[GW (G0W0@r2SCAN)] NiTa2Cl12 (P-1), -1.2% uniaxial strain along [100]: calculated band gap = 4.14 eV
[DFT (PBEsol)] In3AlN3Sb (Pm, monoclinic), cell parameters taken from Ga3AlN3Sb: calculated band gap = 0.00 eV